First-principles data

Crystal; Space group; Theory; ΔE_f [eV per atom]
Al8Si; #139; DFT (r2SCAN); 0.06
CuYO3; #62; r2SCAN+U+rVV10; -2.30
Ga2ZnIr2RuGe2; #52; DFT (r2SCAN); -0.37
Zr3B4C; #166; DFT (PBEsol); -1.02
LiSi2BN4; #31; DFT (r2SCAN); -1.21
Ni10Si2AsO16; R-3m; DFT (r2SCAN); -1.53
BeSbAs; P41212; DFT (r2SCAN); -0.12
HgSc3N; #221; DFT (r2SCAN); -1.24
SnY2Te7; #139; optB86b-vdW; -0.75
Al5CuTiHf; #25; DFT (r2SCAN); -0.44
Pt3Mg2O8; #166; DFT (r2SCAN); -1.22
PtRhSi; #216; DFT (r2SCAN); -0.87